Calculated properties

Compound, Symmetry, Case, Theory, Remark, Lowest plasmon energy for the most conductive or the average polarisation [eV]
PdGa2Al3 intermetallic, I4cm, -, "r2SCAN, for the best-conducting or the mean polarisation", -, 15.83
BaTaS3 (barium tantalum sulfide), P6_3/mmc, -, "r2SCAN, for the best-conducting or the mean polarisation", -, 1.46
Li7TlSe2 (lithium thallium selenide), I4/mmm, -, "r2SCAN+rVV10, for the best-conducting or the mean polarisation", -, 1.76
half-Heusler ScPtSn, -, "wavelength: 633, thickness: 10", "PBEsol, for the best-conducting or the mean polarisation", above a zero of ε1 at 1.32 eV that is too damped to count, 13.16